Q: What does r2SCAN with HSE06 band edges give for Si on Ga's site in InGa7N8 (space group Cm) (site 4b at 0.25 0.25 0.5)?
A: The donor level (+1/0) above Ev is 2.67 eV and the donor level (+1/0) below Ec is 0.02 eV.

Q: What does r2SCAN+rVV10 with HSE06 band edges give for C at the As position in Ga5As3Se3 (space group Pmm2) (site 1c at 0.5 0 0.25)?
A: The acceptor level (0/-1) above Ev is 0.08 eV and the acceptor level (0/-1) below Ec is 1.39 eV.

Q: What does HSE06 give for Nb at the Ti position in SnTiO4 (space group Cm) (site 2a at 0.34 0 0.82) (remark: further charges may be stable)?
A: The donor level (+1/0) above Ev is 3.06 eV and the donor level (+1/0) below Ec is 0.61 eV.

Q: What does r2SCAN with HSE06 band edges give for Li at the Sr position in Cu2SrGeSe4 (space group Ama2)?
A: The acceptor level (0/-1) above Ev is 0.09 eV and the acceptor level (0/-1) below Ec is 1.61 eV.